{"formula": "tetragonal CrPd9Sn2", "sg": "P4/mmm, tetragonal", "xc": "r²SCAN", "elastic constant (C11) [GPa]": 206, "elastic constant (C12) [GPa]": 151, "elastic constant (C13) [GPa]": 142, "elastic constant (C33) [GPa]": 214, "elastic constant (C44) [GPa]": 75.1, "elastic constant (C66) [GPa]": 74.7}
{"formula": "triclinic C26H32N2NiO2S4", "sg": "P-1, triclinic", "xc": "r2SCAN+rVV10", "elastic constant (C45) [GPa]": -2.8, "elastic constant (C46) [GPa]": -4.8, "elastic constant (C56) [GPa]": 3.0}
{"formula": "Zn2In2Bi", "sg": "P4/mbm", "xc": "r²SCAN", "elastic constant (C11) [GPa]": 66.6, "elastic constant (C12) [GPa]": 59.7, "elastic constant (C13) [GPa]": 34.6, "elastic constant (C33) [GPa]": 61.0, "elastic constant (C44) [GPa]": 9.7, "elastic constant (C66) [GPa]": 13.1}
{"formula": "Sr2Al2Ge2P", "sg": "C2/m", "xc": "r²SCAN", "elastic constant (C44) [GPa]": 21.1, "elastic constant (C55) [GPa]": 32.2, "elastic constant (C66) [GPa]": 43.6, "elastic constant (C15) [GPa]": -18.2, "elastic constant (C25) [GPa]": -4.6, "elastic constant (C35) [GPa]": 1.0}
{"formula": "Sc3RhIr2", "sg": "P4/mmm", "xc": "r²SCAN", "elastic constant (C11) [GPa]": 258, "elastic constant (C12) [GPa]": 126, "elastic constant (C13) [GPa]": 126, "elastic constant (C33) [GPa]": 261, "elastic constant (C44) [GPa]": 76.9, "elastic constant (C66) [GPa]": 79.4}
{"formula": "orthorhombic Ti5VIr6", "sg": "Immm, orthorhombic", "xc": "r²SCAN", "elastic constant (C11) [GPa]": 351, "elastic constant (C12) [GPa]": 179, "elastic constant (C13) [GPa]": 192, "elastic constant (C22) [GPa]": 399, "elastic constant (C23) [GPa]": 180, "elastic constant (C33) [GPa]": 356}
{"formula": "La7PdPt4", "sg": "Cm", "xc": "r²SCAN", "elastic constant (C11) [GPa]": 84.6, "elastic constant (C12) [GPa]": 51.5, "elastic constant (C13) [GPa]": 41.6, "elastic constant (C22) [GPa]": 89.7, "elastic constant (C23) [GPa]": 38.7, "elastic constant (C33) [GPa]": 75.3}
{"formula": "tetragonal HfTiON2", "sg": "I4mm, tetragonal", "xc": "r²SCAN", "elastic constant (C11) [GPa]": 211, "elastic constant (C12) [GPa]": 159, "elastic constant (C13) [GPa]": 129, "elastic constant (C33) [GPa]": 273, "elastic constant (C44) [GPa]": 23.4, "elastic constant (C66) [GPa]": 144}